r2SCAN meta-GGA gives the (110) face of Bi₂Ba₄S in C2/m (8.9 Å thick film) a valence band maximum below the vacuum level of 2.92 eV.
DFT-LDA gives ZnAgCuSiS₄ in Pc (remark: doubtful: it includes the strain energy of another functional's geometry) a mixing energy relative to Cu₂ZnSiS₄ and Ag₂ZnSiS₄ in the Pmn21 structure of 6.682 meV/atom.
HSE06 hybrid DFT predicts that the (010) face of ordered K₀.₆Na₀.₄I in Immm (10.3 Å thick film) has an electron affinity (EA) of 1.59 eV.
r2SCAN meta-GGA predicts that a neutral Cu-on-As antisite in CaCuAs in I41md (30-atom cell, from the pure elements) has a formation energy E_f of 2.89 eV.
GGA-PBEsol predicts that a Hf_Sc center (site 2 of 3) in Sc₅Si₆ in P2/m (site fraction 1/20) has an energy of substitution of 0.10 eV.
optB88-vdW gives Mo₂Si₃C₅ in Cm a DOS within ~0.4 eV of E_F of 0.340 states/eV per atom.
GAM gives the (110) surface of Sc2TiZn3 in P4/mmm (4.6 Å film) (remark: doubtful: it includes the strain energy of another functional's geometry) a surface energy σ of 1.65 J/m2.
GGA-PBEsol predicts that a Zr_Ba center (site 1 of 2) in CuPtBa₂ in R3m (site fraction 1/14) has a DOS within ~0.4 eV of E_F of 0.768 states/eV per atom.
vdW-DF3-opt2 predicts that Bi₄Sc₂Ba₃ in C2/m (remark: doubtful: it includes the strain energy of another functional's geometry) has a formation energy from the elements of -0.84 eV per atom.
GGA-PBEsol gives the (010) surface of InGa2PSb2 in Cm (8.5 Å film) an electron affinity (EA) of 3.94 eV.
r2SCAN meta-GGA predicts that a neutral Vac_Cd center (site 1 of 7) in HgCd₇Se₇Te in Cm (32-atom supercell) has an average outward relaxation of the first-neighbor shell around the defect of -0.184 Å and a greatest distance moved by any host atom of 0.359 Å.
rMS-RPBEl gives Ga₆Ir₂CeLa in Amm2 a mean atomic volume of 19.4 Å^3/atom.
HSE06 hybrid DFT gives a Ge_Cu center in delafossite AlCuO₂ in R-3m (site fraction 1/7) (remark: doubtful: it includes the strain energy of another functional's geometry) an energy of substitution of 1.90 eV.
PBEsol+DMFT predicts that tetragonal RuSrO₃ in I4/mcm has a max. long-lived d moment (PM state) of 1.180 μB and a largest unscreened (instantaneous) d-shell local moment of 1.837 μB.
r2SCAN meta-GGA predicts that an Au_Pt center (site 3 of 4) in Sn₂InPt₉ in P4/mmm (site fraction 1/36) has an a-axis length of 4.030 Å, a lattice parameter c of 12.05 Å, a mean distance between the dopant and its 12 nearest neighbours of 2.864 Å and a relative change in volume per atom of 0.348 %.
WC gives Au3Ag in I4/mmm a DOS within ~0.2 eV of E_F of 0.279 states/eV per atom and a mean Fermi velocity ⟨v_F⟩ of 12.07 10⁵ m/s.
v2-sregTM predicts that BaCa3Pd in Pm-3m has a DOS within ~0.4 eV of E_F of 0.905 states/eV per atom.
DFT-LDA gives a neutral Hᵢ center in RhSrF₆ in R-3m (24-atom supercell, referenced to the pure elements) (remark: doubtful: it includes the strain energy of another functional's geometry) a formation energy E_f of -1.04 eV.
HSE06 hybrid DFT predicts that Ni substituting for Zn in CaZn2Ga3 in P6/mmm (1 in 12) has a DOS within ~0.4 eV of E_F of 0.283 states/eV per atom.
HSE06 hybrid DFT gives FeTa₃S₆ in P6₃22 a maximum local spin moment of 1.351 μB.
GGA-PBEsol gives a neutral Sᵢ center in Zn₂Rb₂OS₂ in C2/m (28-atom supercell, referenced to the pure elements) a formation energy E_f of 1.38 eV.
r2SCAN meta-GGA gives a Lu_Sc center in rock salt ScSe in Fm-3m (site fraction 1/16) a DOS within ~0.4 eV of E_F of 0.623 states/eV per atom.
HSEsol gives CoNb₃ in Pm-3n a DOS within ~0.4 eV of E_F of 0.585 states/eV per atom.
GGA-PBEsol predicts that a film, in (101) orientation, of Sn₂Rh (~11 Å thick, outermost Sn replaced by Pb) has a work function of 4.14 eV.
r2SCAN meta-GGA gives the (010) face of GaInNAs in Cm (9.2 Å thick film) a surface energy σ of 0.26 J/m2.
MS-B86bl gives an Ir_Rh center (site 2 of 2) in AgRh₅La₈ in I-4 (site fraction 1/10) a DOS within ~0.4 eV of E_F of 0.608 states/eV per atom.
DFT-LDA predicts that Sn₂CaS₄ in Ama2 (remark: doubtful: it includes the strain energy of another functional's geometry) has a formation energy from the elements of -0.95 eV per atom.
r2SCAN+SOC gives a neutral Mg vacancy in MgZr2Pt2 in P4/mbm (30-atom cell) a DOS within ~0.4 eV of E_F of 0.604 states/eV per atom.
r2SCAN+D3(BJ) gives a neutral Va_Br center in VBr₂I in Cmcm (32-atom supercell) an average outward relaxation of the first-neighbor shell around the defect of 0.322 Å and a greatest distance moved by any host atom of 0.326 Å.
HSE06 hybrid DFT gives a neutral Sb_P center (site 2 of 7) in ordered InP₀.₈₇₅Sb₀.₁₂₅ in R3m (48-atom supercell) a calculated energy separation between the highest filled and lowest empty states of 0.112 eV.
r2SCAN meta-GGA gives a Ba_Sr center (next to 4 Ag and 3 Ga) in GaAgSr₂ in P2₁/m (site fraction 1/16) an a-axis length of 6.085 Å, a lattice parameter b of 4.778 Å, a lattice parameter c of 9.050 Å, a mean distance between the dopant and its 7 nearest neighbours of 3.477 Å and a relative change in volume per atom of 0.680 %.
HISS predicts that Li2WPd9 in P4/mmm has a DOS within ~0.4 eV of E_F of 0.440 states/eV per atom.